DFT results

Co2 Ni1 Pd1 (space group Pmmm) by PBE → volume per atom 12.2 A^3/atom
Mo2 N3 W1 (space group Cm) by PET-OMAD-S (machine-learned potential) → volume per atom 9.8 A^3/atom